DFT results

Ni₅CuGe₂ in Pbam, orthorhombic by DFT-r2SCAN -> mean Bader basin volume (Ni) 10.8 Å³, mean Bader basin volume (Cu) 10.6 Å³, mean Bader basin volume (Ge) 12.6 Å³
Y4MgAgAl2 in R-3m by DFT-r2SCAN -> field gradient Vzz (Al) -0.04 ×10²¹ V/m², field gradient's asymmetry (Al) 0.00, quadrupole coupling size (Al) 0.144 MHz, highest NQR line (Al) 0.043 MHz
AcCH in C2/m, monoclinic by DFT-r2SCAN -> electrons per atom (filled shells, H 1s) 1.1, band centre from the Fermi level (filled shells, H 1s) -4.05 eV
NaYGe₂O₆ in C2/c, monoclinic by DFT-r2SCAN -> electron density of states mass 0.45 m_e, effective density of conduction states at 300 K 7.5e+18 per cm³, distance to the next conduction band 1.76 eV, hole mass 7.4 m_e, hole density of states mass 7.4 m_e, effective density of valence states at 300 K 5e+20 per cm³
PdPt₉Al₂ in P4/mmm, tetragonal by DFT-r2SCAN -> reflectance (450 nm) 62 %, reflectance (550 nm) 65 %, reflectance (633 nm) 65 %, reflectance (650 nm) 65 %
Tl₂HfTe₃O₁₂ in R3̄m, rhombohedral by DFT-r2SCAN -> energy above hull 0.0 meV/atom, cohesive energy 4.37 eV/atom, density 7.11 g/cm³, formation energy with spin-orbit coupling -1.481 eV/atom
NbCo₄Ni in F4̄3m, cubic by DFT-r2SCAN -> permittivity at 633 nm (ε1) 5.2, permittivity at 633 nm (ε2) 27
ScNi₂Al₂ in P4/nmm, tetragonal by DFT-r2SCAN -> mean Bader charge (Sc) 1.61 e, mean Bader charge (Ni) -2.26 e, mean Bader charge (Al) 1.46 e
Y₃In in I4/mmm, tetragonal by DFT-r2SCAN -> absorption of a small sphere in water (400 to 700 nm) 23 μm²/μm³, absorption of a small sphere in water (700 to 1350 nm) 4.7 μm²/μm³
V₆Au in R3̄, rhombohedral by DFT-r2SCAN -> resistivity times mean free path along worst axis 15.7 ×10⁻¹⁶ Ω m²
Sr₂TaO₃N in Cmcm, orthorhombic by DFT-r2SCAN -> electron effective mass 0.32 m_e
La₅NiRe₃O₁₆ in P1̄, triclinic by r2SCAN+U -> nearest neighbours (Re–O) 1.90 Å, nearest neighbours (Ni–O) 2.08 Å, nearest neighbours (La–O) 2.40 Å